Si$_{0.59}$Sr$_{0.35}$Al$_{0.06}$O$_{x}$ glass
functional: HSE
remark: a learned potential made the glass
theoretical gap with tail states: 5.252 eV